DFT results

PBEsol on HSE06 geometries run on HfZrO4 (space group Pc), Mn on Hf's site, polar orthorhombic phase, Hf and Zr in alternate (001) planes, charge -2, spin 5/2, about C1 symmetry, nucleus: O with 2 Zr at 2.11 to 2.19 Å, 1 Mn at 2.17 Å and 1 Hf at 2.18 Å, 2.17 Å from the atom with the most spin finished: Fermi contact hyperfine coupling a_iso of ¹⁷O = -6.35 MHz, anisotropic ¹⁷O hyperfine coupling constant b (A∥ = a + 2b) = -0.97 MHz, oxygen-17 quadrupole coupling constant (QCC) = -0.86 MHz, Voronoi atomic spin population ρ = 0.048 electrons
PBEsol on HSE06 geometries run on monoclinic HfO2 (space group P21/c), Ti on Hf's site next to Zr on Hf's site, charge +1, spin 1/2, about C1 symmetry, nucleus: O with 1 Ti at 2.06 Å, 1 Zr at 2.24 Å and 1 Hf at 2.27 Å, with the most spin finished: Fermi contact hyperfine coupling a_iso of ¹⁷O = -19.0 MHz, anisotropic ¹⁷O hyperfine coupling constant b (A∥ = a + 2b) = -71.0 MHz, oxygen-17 quadrupole coupling constant (QCC) = -6.86 MHz, Voronoi atomic spin population ρ = 0.489 electrons
HSE06 hybrid DFT run on baddeleyite (zirconium oxide), Si_Zr–V_O pair, charge +1, spin 1/2, on the O site with 3 Zr at a mean 2.09 Å, about C1 symmetry, nucleus: O with 3 Zr at 2.05 to 2.13 Å, 3.49 Å from the atom with the most spin (remark: this charge is never the stable one) finished: Fermi contact hyperfine coupling a_iso of ¹⁷O = -9.27 MHz, anisotropic ¹⁷O hyperfine coupling constant b (A∥ = a + 2b) = -3.57 MHz, oxygen-17 quadrupole coupling constant (QCC) = 0.75 MHz, electric field gradient asymmetry parameter = 0.60, Voronoi atomic spin population ρ = 0.051 electrons, s contribution to the site's PAW-sphere spin magnetisation = 0.001 electrons
DD-PBE0 on HSE06 geometries run on α-aluminium oxide, Ca_Al–Ca_Al pair, charge -1, spin 1/2, about C1 symmetry, nucleus: O with 4 Al at 1.85 to 1.97 Å, 4.96 Å from the atom with the most spin finished: Fermi contact hyperfine coupling a_iso of ¹⁷O = -3.13 MHz, anisotropic ¹⁷O hyperfine coupling constant b (A∥ = a + 2b) = -2.75 MHz, oxygen-17 quadrupole coupling constant (QCC) = 2.36 MHz, Voronoi atomic spin population ρ = 0.014 electrons
r2SCAN on HSE06 geometries run on monoclinic gallia, point defect Li_Ga, charge -1, spin 1/2, on the Ga site with 4 O at a mean 1.84 Å, about Cs symmetry, nucleus: O with 2 Ga at 2.01 Å and 1 Li at 2.03 Å, with the most spin (remark: in a test radical the isotropic part was over 25% off the all-electron value) finished: Fermi contact hyperfine coupling a_iso of ¹⁷O = -96.0 MHz, anisotropic ¹⁷O hyperfine coupling constant b (A∥ = a + 2b) = -122 MHz
r2SCAN on HSE06 geometries run on HfSiO4 (space group I41/amd), La on Hf's site next to La on Hf's site, charge -1, spin 1/2, about C2h symmetry, nucleus: O with 1 Si at 1.62 Å, 1 Hf at 2.11 Å and 1 La at 2.45 Å, 2.98 Å from the atom with the most spin, mean of 4 alike (remark: in a test radical the isotropic part was over 25% off the all-electron value) finished: Fermi contact hyperfine coupling a_iso of ¹⁷O = -1.31 MHz, anisotropic ¹⁷O hyperfine coupling constant b (A∥ = a + 2b) = -2.12 MHz
DD-PBE0 on HSE06 geometries run on α-quartz SiO2 (space group P3221), Al on Si's site next to interstitial Li, charge +1, spin 1/2, about C1 symmetry, nucleus: O with 1 Si at 1.69 Å and 1 Al at 1.82 Å, with the most spin (remark: HSE06, which gave the structure, may spread the hole too far) finished: Fermi contact hyperfine coupling a_iso of ¹⁷O = -63.9 MHz, anisotropic ¹⁷O hyperfine coupling constant b (A∥ = a + 2b) = -134 MHz, oxygen-17 quadrupole coupling constant (QCC) = -14.9 MHz, Voronoi atomic spin population ρ = 0.886 electrons
r2SCAN on HSE06 geometries run on alpha-quartz GeO2 (space group P3121), Mg on Ge's site, charge +2, spin 2, about C1 symmetry, nucleus: O with 2 Ge at 1.72 to 1.75 Å, 4.94 Å from the atom with the most spin (remark: a lower, rearranged state exists; the ground state is unsure; in a test radical the isotropic part was over 25% off the all-electron value) finished: Fermi contact hyperfine coupling a_iso of ¹⁷O = -0.40 MHz, anisotropic ¹⁷O hyperfine coupling constant b (A∥ = a + 2b) = -3.46 MHz